According to DFT (r2SCAN), Li2Ga in Cmcm, #63 has a n(Ga 4s) per atom summed over filled states of 1.2, a DOS-weighted average of E − EF over occupied Ga 4s states of -6.15 eV, a n(Ga 4p) per atom summed over filled states of 2.9 and a DOS-weighted average of E − EF over occupied Ga 4p states of -1.93 eV.
According to hybrid DFT (HSE06), Zn2SnSe4 in I-4, #82 has a computed minimum direct energy gap of 1.77 eV, a computed energy gap including spin-orbit interaction of 1.63 eV and a computed lowest direct bandgap including spin-orbit interaction of 1.63 eV.
At the DFT (r2SCAN) level, Zr2NbRh5 in Pbam, #55 shows an electric field gradient Vzz at Zr of -1.39 ×10²¹ V/m², a η of the EFG at Zr of 0.02, a Zr quadrupolar coupling magnitude of 5.93 MHz, a highest Zr NQR frequency of 1.78 MHz, an electric field gradient Vzz at Nb of 5.45 ×10²¹ V/m² and a η of the EFG at Nb of 0.64.
At the DFT (r2SCAN) level, La3Rh2Ge4 in C2/m, #12 shows an intensity reflection coefficient at 450 nm of 44 %, an intensity reflection coefficient at 550 nm of 47 %, an intensity reflection coefficient at 633 nm of 51 % and an intensity reflection coefficient at 650 nm of 52 %.
At the DFT (r2SCAN) level, SrCaSn6 in P4/mmm shows a Re εr at 633 nm wavelength of -31 and an imaginary permittivity ε″ at 633 nm of 20.
According to DFT (r2SCAN), Y2Rh5Al2Sn in P4/mbm has a density of states at the Fermi level with spin-orbit coupling of 0.15 per eV per atom.
At the DFT (r2SCAN) level, Ca2ScRh7As3 in I-4m2, #119 shows a mean atoms-in-molecules (AIM) charge on Ca of 1.42 e, a mean atoms-in-molecules (AIM) charge on Sc of 1.64 e, a mean atoms-in-molecules (AIM) charge on Rh of -0.52 e and a mean atoms-in-molecules (AIM) charge on As of -0.29 e.
According to DFT (r2SCAN), Cu3Ag4 in I4mm has a free-carrier plasma energy without interband screening of 8.52 eV, a lowest bare plasma energy over all polarisations of 8.08 eV, a plasmonic FOM (−Re ε/Im ε) at 633 nm of 4.1, an opaque-surface solar absorptance α_sol of 15 %, a daylight transmission at 10 nm thickness of 51 % and a hyperbolic bandwidth of 0.00 eV.